At the r2SCAN+rVV10 level, C10H6Br6HgN2 (C2/m) shows an elastic stiffness C11 of 27.2 GPa, an elastic stiffness C12 of 8.0 GPa, an elastic stiffness C13 of 8.6 GPa, an elastic stiffness C22 of 28.0 GPa, an elastic stiffness C23 of 7.9 GPa and an elastic stiffness C33 of 23.7 GPa.
At the r2SCAN level, BaAu2(SO4)4 (C2/m) shows an elastic stiffness C46 of 7.7 GPa.
According to r2SCAN, BaCaAgF7 (P21/c) has an elastic stiffness C11 of 62.7 GPa, an elastic stiffness C12 of 44.8 GPa, an elastic stiffness C13 of 34.2 GPa, an elastic stiffness C22 of 79.4 GPa, an elastic stiffness C23 of 34.7 GPa and an elastic stiffness C33 of 86.8 GPa.
According to r2SCAN, ordered Mg0.25Cd0.75O (Pmmm) has an elastic stiffness C44 of 65.3 GPa, an elastic stiffness C55 of 58.2 GPa and an elastic stiffness C66 of 65.8 GPa.
According to r2SCAN, NbNiRhCu (I-4m2) has an elastic stiffness C11 of 277 GPa, an elastic stiffness C12 of 193 GPa, an elastic stiffness C13 of 194 GPa, an elastic stiffness C33 of 317 GPa, an elastic stiffness C44 of 105 GPa and an elastic stiffness C66 of 139 GPa.
According to r2SCAN, Dy2OsB6 (Pbam) has an elastic stiffness C44 of 201 GPa, an elastic stiffness C55 of 206 GPa and an elastic stiffness C66 of 219 GPa.
According to r2SCAN+U, V6O13 (Cm) has an elastic stiffness C46 of -0.5 GPa.
At the r2SCAN+rVV10 level, La6BiAs5 (C2/m) shows an elastic stiffness C44 of 54.9 GPa, an elastic stiffness C55 of 55.0 GPa, an elastic stiffness C66 of 42.0 GPa, an elastic stiffness C15 of -18.0 GPa, an elastic stiffness C25 of 18.2 GPa and an elastic stiffness C35 of 0.1 GPa.
At the r2SCAN level, Y2NiZnSi2 (Pmm2) shows an elastic stiffness C11 of 137 GPa, an elastic stiffness C12 of 57.9 GPa, an elastic stiffness C13 of 57.6 GPa, an elastic stiffness C22 of 207 GPa, an elastic stiffness C23 of 75.7 GPa and an elastic stiffness C33 of 206 GPa.
According to r2SCAN, Mg5Nb3N8 (R-3m) has an elastic stiffness C11 of 452 GPa, an elastic stiffness C12 of 111 GPa, an elastic stiffness C13 of 80.7 GPa, an elastic stiffness C33 of 412 GPa, an elastic stiffness C44 of 125 GPa and an elastic stiffness C14 of 20.1 GPa.
At the r2SCAN+rVV10 level, AgTe2Se4 (P-1) shows an elastic stiffness C24 of 6.0 GPa, an elastic stiffness C25 of -4.7 GPa, an elastic stiffness C26 of 0.9 GPa, an elastic stiffness C34 of 7.8 GPa, an elastic stiffness C35 of -11.6 GPa and an elastic stiffness C36 of 2.1 GPa.
According to r2SCAN+rVV10, kurnakovite (MgB3O3(OH)5·5H2O) has an elastic stiffness C24 of 1.1 GPa, an elastic stiffness C25 of -4.3 GPa, an elastic stiffness C26 of -1.7 GPa, an elastic stiffness C34 of 7.1 GPa, an elastic stiffness C35 of -1.8 GPa and an elastic stiffness C36 of 0.6 GPa.
According to r2SCAN+rVV10, C14H18O3 (P1) has an elastic stiffness C24 of -0.4 GPa, an elastic stiffness C25 of 1.9 GPa, an elastic stiffness C26 of -0.2 GPa, an elastic stiffness C34 of -0.2 GPa, an elastic stiffness C35 of 0.1 GPa and an elastic stiffness C36 of 0.8 GPa.
At the r2SCAN level, Sr3MgGa (Cmcm) shows an elastic stiffness C11 of 41.8 GPa, an elastic stiffness C12 of 13.7 GPa, an elastic stiffness C13 of 6.8 GPa, an elastic stiffness C22 of 31.3 GPa, an elastic stiffness C23 of 13.3 GPa and an elastic stiffness C33 of 45.6 GPa.
According to r2SCAN+U, ScHfV2O6 (P1) has an elastic stiffness C45 of 2.3 GPa, an elastic stiffness C46 of -4.0 GPa and an elastic stiffness C56 of -7.4 GPa.
At the r2SCAN level, Sc3IrO7 (C2221) (remark: elastically unstable) shows an elastic stiffness C44 of 82.2 GPa, an elastic stiffness C55 of 98.1 GPa and an elastic stiffness C66 of -5.9 GPa.
According to r2SCAN, MgCu4Al (F-43m) has an elastic stiffness C11 of 161 GPa, an elastic stiffness C12 of 105 GPa and an elastic stiffness C44 of 52.0 GPa.
At the r2SCAN level, Mn3PdAl4 (Pmmm) shows an elastic stiffness C11 of 125 GPa, an elastic stiffness C12 of 84.9 GPa, an elastic stiffness C13 of 88.2 GPa, an elastic stiffness C22 of 205 GPa, an elastic stiffness C23 of 43.6 GPa and an elastic stiffness C33 of 219 GPa.
At the r2SCAN level, CrNi12Ge3 (P4/mmm) shows an elastic stiffness C11 of 295 GPa, an elastic stiffness C12 of 169 GPa, an elastic stiffness C13 of 170 GPa, an elastic stiffness C33 of 290 GPa, an elastic stiffness C44 of 123 GPa and an elastic stiffness C66 of 123 GPa.
At the r2SCAN level, Au2O2(SO4) (Pc) shows an elastic stiffness C44 of 24.4 GPa, an elastic stiffness C55 of 24.5 GPa, an elastic stiffness C66 of 60.5 GPa, an elastic stiffness C15 of 27.2 GPa, an elastic stiffness C25 of 15.1 GPa and an elastic stiffness C35 of 6.4 GPa.
At the r2SCAN+U level, Co3Fe4(PO4)6 (P-1) shows an elastic stiffness C11 of 270 GPa, an elastic stiffness C12 of 85.7 GPa, an elastic stiffness C13 of 72.3 GPa, an elastic stiffness C22 of 202 GPa, an elastic stiffness C23 of 87.9 GPa and an elastic stiffness C33 of 176 GPa.
At the r2SCAN level, La2Pt4Zn3Al (P-4m2) shows an elastic stiffness C11 of 150 GPa, an elastic stiffness C12 of 95.7 GPa, an elastic stiffness C13 of 112 GPa, an elastic stiffness C33 of 165 GPa, an elastic stiffness C44 of 34.5 GPa and an elastic stiffness C66 of 20.5 GPa.
According to r2SCAN, HfZr2PtAu2Al3 (Amm2) has an elastic stiffness C11 of 239 GPa, an elastic stiffness C12 of 121 GPa, an elastic stiffness C13 of 121 GPa, an elastic stiffness C22 of 238 GPa, an elastic stiffness C23 of 102 GPa and an elastic stiffness C33 of 235 GPa.
At the r2SCAN level, BaAg5Al7 (Imm2) shows an elastic stiffness C44 of 35.1 GPa, an elastic stiffness C55 of 46.7 GPa and an elastic stiffness C66 of 50.3 GPa.